Simulation summary

We ran r²SCAN on NaCrTiO<sub>4</sub> [P2/m, monoclinic] and found that its E<sub>form</sub> is -2.71 eV/atom.
We ran r2SCAN+D4 on As2TeSe2 [P1] and found that its density ρ is 5.00 g/cm³.
We ran r²SCAN on KAlSiS<sub>4</sub> [I-4, tetragonal] and found that its E<sub>form</sub> is -1.23 eV/atom.
When MnFeRhCl<sub>6</sub> [Pnn2, orthorhombic] is calculated with r2SCAN+rVV10, the maximum local magnetic moment is 4.36 μB, the J<sub>s</sub> is 0.50 T and the min(E<sub>non</sub>-FM) − E<sub>FM</sub> is 16.9 meV per magnetic atom.